Calculated properties

Q: What does PBEsol give for Sr2LiO2Br (space group R-3m)?
A: The mean atomic volume is 21.4 Å3/atom.